Calculated properties

ordered Sc0.75In0.25N (space group #12), (001) in-plane biaxial strain of +2% by DFT-PBEsol -> maximum distance from In to its first-shell neighbors 2.366 Å, strain component in the direction normal to (001) -1.230 %
TaNbWSi6 (space group P2) by PET-OMat-S (machine-learned potential) -> G_Hill 134.1 GPa, modulus of elasticity (Hill average) 326.0 GPa
ordered Hf0.75Zr0.25O2 (space group #121), -1% [001] uniaxial strain by DFT-PBEsol -> strain energy per atom 1.279 meV per atom, uniaxial stress (+ tensile, − compressive) -3.357 GPa
TiMn2 Laves phase by DFT-PBE -> cell length a 4.737 Å, unit cell dimension c 7.833 Å, density ρ 6.884 g cm⁻³, mean NN distance 2.473 Å, distance from manganese to the closest atom in its first coordination shell 2.288 Å, maximum distance from Mn to its first-shell neighbors 2.448 Å [experiment: a = 4.832, c = 7.93 Å (C14)]
CdZnSn2O6 (space group #146), (10-10) in-plane biaxial strain of +3% by DFT-PBEsol -> unit cell dimension c 14.86 Å, density ρ 6.718 g cm⁻³, mean NN distance 2.058 Å, distance from tin to the closest atom in its first coordination shell 2.032 Å, maximum distance from Sn to its first-shell neighbors 2.159 Å, strain component in the direction normal to (10-10) -2.318 %
Ga2Al3As5 (space group R3m), -3% biaxial strain in the (10-10) plane by DFT-PBE -> harmonic average of the effective mass of holes over crystal directions 0.158 m0, strain energy per atom 19.26 meV per atom, half-trace of the in-plane stress tensor (compression negative) -4.442 GPa
KLaSn2O6 (space group #123) by SevenNet-l3i5+D3(BJ) (machine-learned potential) -> average volume per atom 13.6 Å³ per atom
CrCoAs (space group #189) by DFT-PBE (remark: not the ground state) -> average volume per atom 13.0 Å³ per atom
BaSrHfZrO6 (space group #47) by DFT-r2SCAN (remark: doubtful) -> harmonic average of the effective mass of holes over crystal directions 1.237 m0
NaZnAs (space group #129) by PET-OMat-S (machine-learned potential) -> stiffness matrix element C44 19.60 GPa, Poisson's ratio from the Hill-averaged bulk and shear moduli 0.255, polycrystalline longitudinal elastic wave velocity vl 3.763 km s⁻¹, transverse wave speed cT in a polycrystalline solid 2.159 km s⁻¹, Debye temperature ΘD from the average sound velocity 259.0 K
Hf2Ti3N5 (space group R-3m) by DFT-PBEsol -> average volume per atom 10.2 Å³ per atom
NaBaCeSbO6 (space group #216), -0.5% [111] uniaxial strain by DFT-PBEsol (remark: doubtful: the cells may differ in a second way, such as a distortion that only some of them made, so their differences needn't come from the stated change) -> mean NN distance 2.190 Å, distance from cerium to the closest atom in its first coordination shell 2.196 Å, maximum distance from Ce to its first-shell neighbors 2.205 Å
W2MoO9 (space group #123) by DFT-r2SCAN -> average volume per atom 13.8 Å³ per atom
RhAl3 (space group #187) by PET-OMat-S (machine-learned potential) -> G_Hill 17.50 GPa, modulus of elasticity (Hill average) 49.68 GPa, stiffness matrix element C11 152.2 GPa, stiffness matrix element C12 83.93 GPa, stiffness matrix element C13 61.98 GPa, stiffness matrix element C33 210.9 GPa
CaPbZrHfO6 (space group #82), at the lattice parameters of SrPbZrHfO6 by HSE06@PBE -> calculated smallest direct gap 4.771 eV
TaWC2 (space group #123), (100) in-plane biaxial strain of +1.2% by CHGNet 0.3.0 (machine-learned potential) -> strain energy per atom 1.429 meV per atom, half-trace of the in-plane stress tensor (compression negative) 1.820 GPa
Al3As2Sb (space group #156) by DFT-PBE -> formation enthalpy -0.35 eV per atom
Y2CoAl8 (space group #123), pressurized to 10 GPa by rSCAN -> density of states N(E) averaged over approximately EF ± 0.4 eV 0.277 states/eV per atom
TiMoN2 (space group #164) by DFT-r2SCAN -> lowest zone-centre optic mode frequency (negative when imaginary) 222.1 cm⁻¹
Ni3TlO4 (space group #87) by DFT-r2SCAN -> maximum spin magnetic moment on a single atom 0.010 μB
Zr2S2SeTe, isolated sheet, biaxial in-plane strain ε = +1.5% by r2SCAN+SOC (remark: doubtful) -> ionization potential (IP) 5.34 eV
beta-CuPd, (001) in-plane biaxial strain of -2% by revPBE -> average electron speed at the Fermi level 3.669 10⁵ m/s, strain energy per atom 2.906 meV per atom
TiWN2 (space group #187) by DFT-PBE (remark: doubtful: it includes the strain energy of another functional's geometry) -> formation enthalpy -0.98 eV per atom
HfSn3O8 (space group I-42m), at 2.5 GPa by DFT-r2SCAN -> cell length a 5.026 Å, unit cell dimension c 10.63 Å, density ρ 8.191 g cm⁻³, mean NN distance 2.013 Å, distance from tin to the closest atom in its first coordination shell 1.975 Å, maximum distance from Sn to its first-shell neighbors 2.034 Å
PtPdIr2Si4 (space group #6) by optB86b-vdW -> density of states at the Fermi level 0.145 states/eV per atom
SnSi4C5 (space group R3m) by PET-OMat-S (machine-learned potential) (remark: without LO-TO splitting) -> highest optical phonon frequency at Γ 911 cm⁻¹
ordered K0.5Li0.5Te (space group #194), pressurized to 6 GPa by AM05 -> average volume per atom 27.8 Å³ per atom
TaWMo2C4 (space group #187) by DFT-PBEsol -> density of states N(E) averaged over approximately EF ± 0.2 eV 0.303 states/eV per atom
ordered ZnS0.75Te0.25 (space group #156) by Stillinger-Weber (force field) -> compression modulus 107 GPa
TiGe (space group #129) by PET-OMat-S (machine-learned potential) -> formation enthalpy -0.42 eV per atom
Al3PAs2 (space group #44), at the lattice parameters of Ga3PAs2 by GFN1-xTB (tight binding) -> lowest zone-centre optic mode frequency (negative when imaginary) 78.56 cm⁻¹
InPS2Te2 (space group C2) by PBE+D3(BJ) -> average volume per atom 29.3 Å³ per atom